Calculated properties

Σ3 (111)[1-10] symmetric tilt CSL boundary in CsCl-type NiAl with Al substituted by Ni, one antisite atom per 0.57 nm², most stable site
functional: r²SCAN
distance from the Ni antisite atom to the nearest other Ni atom: 2.34 Å
nearest-neighbor Ni-Al distance from the antisite atom: 2.73 Å
q<sub>Bader</sub>(Ni antisite): -0.24 e
site volume of the Ni antisite atom by Voronoi analysis: 11.5 Å3